DFT results

Formula & Symmetry & Case & Theory & Nearest-neighbour W–N distance, charge state -2 [angstrom] & off-centre displacement of the W atom at charge -2 [angstrom] & Nearest-neighbour W–N distance, charge state -3 [angstrom] & off-centre displacement of the W atom at charge -3 [angstrom] & Nearest-neighbour W–N distance, charge state -4 [angstrom] & off-centre displacement of the W atom at charge -4 [angstrom] \\
\hline
CN4Si2 & Aea2 & tungsten incorporated on the carbon sublattice & DD-RSH-CAM & 1.76 & 1.27 & 1.77 & 1.22 & 1.78 & 1.54 \\